Simulation summary

tetragonal MgZr2Ir2 (space group P4/mbm) by DFT-r2SCAN => dip position in the reflection spectrum 610 nm, minimum reflectance of the dip 46 %
tetragonal SrPt2Zn2 (space group I4/mmm) by DFT-r2SCAN => dip position in the reflection spectrum 700 nm, minimum reflectance of the dip 43 %
rhombohedral YMgSe2 (space group R3m) by DFT-r2SCAN => dip position in the reflection spectrum 450 nm, minimum reflectance of the dip 20 %
Al3C (space group R-3m) by DFT-r2SCAN => dip position in the reflection spectrum 420 nm, minimum reflectance of the dip 58 %
tetragonal Ti5VZn2 (space group I4/mmm) by DFT-r2SCAN => dip position in the reflection spectrum 430 nm, minimum reflectance of the dip 48 %
tetragonal Ni2IrZn4 (space group I4/mmm) by DFT-r2SCAN => dip position in the reflection spectrum 720 nm, minimum reflectance of the dip 54 %
tetragonal CaCoRuAs2 (space group I-4m2) by DFT-r2SCAN => dip position in the reflection spectrum 720 nm, minimum reflectance of the dip 50 %
tetragonal Ti2Ni2PtCuAl2 (space group P-4m2) by DFT-r2SCAN => dip position in the reflection spectrum 650 nm, minimum reflectance of the dip 41 %
tetragonal MgTaCo2 (space group P4/mmm) by DFT-r2SCAN => dip position in the reflection spectrum 460 nm, minimum reflectance of the dip 45 %
B2 RuGa (space group Pm-3m) by DFT-r2SCAN => dip position in the reflection spectrum 610 nm, minimum reflectance of the dip 23 %
trigonal PdAu2Sb6 (space group P-31m) by r2SCAN+rVV10 => dip position in the reflection spectrum 720 nm, minimum reflectance of the dip 66 %
trigonal PdTi3S6 (space group P-31c) by DFT-r2SCAN => dip position in the reflection spectrum 470 nm, minimum reflectance of the dip 32 %
SrNiO3 (space group Pm-3m) by r2SCAN+U => dip position in the reflection spectrum 420 nm, minimum reflectance of the dip 24 %
orthorhombic Ti6Ir5Cu (space group Cmmm) by DFT-r2SCAN => dip position in the reflection spectrum 470 nm, minimum reflectance of the dip 48 %
rhombohedral Y8P3OSe4 (space group R-3m) by DFT-r2SCAN => dip position in the reflection spectrum 530 nm, minimum reflectance of the dip 13 %
CoAl2 (space group P-62m) by DFT-r2SCAN => dip position in the reflection spectrum 540 nm, minimum reflectance of the dip 43 %
CaMgAg2Al2 (space group P-3m1) by DFT-r2SCAN => dip position in the reflection spectrum 560 nm, minimum reflectance of the dip 52 %
BaCuZn2 (space group R3m) by DFT-r2SCAN => dip position in the reflection spectrum 410 nm, minimum reflectance of the dip 27 %
cubic ScRh2In (space group Fm-3m) by DFT-r2SCAN => dip position in the reflection spectrum 560 nm, minimum reflectance of the dip 37 %
trigonal La3Cu2Zn2P4 (space group P-3m1) by DFT-r2SCAN => dip position in the reflection spectrum 430 nm, minimum reflectance of the dip 36 %
trigonal Y3PtAg2 (space group P-3m1) by DFT-r2SCAN => dip position in the reflection spectrum 410 nm, minimum reflectance of the dip 23 %
LaGaGe (space group Cc) by DFT-r2SCAN => dip position in the reflection spectrum 550 nm, minimum reflectance of the dip 44 %
monoclinic Mg2Zn3Ga (space group Cm) by DFT-r2SCAN => dip position in the reflection spectrum 660 nm, minimum reflectance of the dip 64 %
tetragonal plutonium monoantimonide (PuSb) (space group P4/mmm) by r2SCAN+rVV10 => dip position in the reflection spectrum 450 nm, minimum reflectance of the dip 34 %
Ni5PdS8 (space group F-43m) by DFT-r2SCAN => dip position in the reflection spectrum 480 nm, minimum reflectance of the dip 42 %
hexagonal chromium nitride (CrN) (space group P63/mmc) by DFT-r2SCAN => dip position in the reflection spectrum 650 nm, minimum reflectance of the dip 42 %
CaTiRh (space group P4/nmm) by DFT-r2SCAN => dip position in the reflection spectrum 580 nm, minimum reflectance of the dip 34 %
hexagonal NbRuGa (space group P63/mmc) by DFT-r2SCAN => dip position in the reflection spectrum 610 nm, minimum reflectance of the dip 59 %
MgHf2TiN4 (space group Imma) by DFT-r2SCAN => dip position in the reflection spectrum 520 nm, minimum reflectance of the dip 13 %
Ba4IrGa3 (space group Pmm2) by DFT-r2SCAN => dip position in the reflection spectrum 480 nm, minimum reflectance of the dip 45 %
rhombohedral Zr3TaTe8 (space group R-3m) by r2SCAN+rVV10 => dip position in the reflection spectrum 510 nm, minimum reflectance of the dip 23 %
monoclinic Ba2Ir2Sn2B (space group C2/m) by DFT-r2SCAN => dip position in the reflection spectrum 630 nm, minimum reflectance of the dip 37 %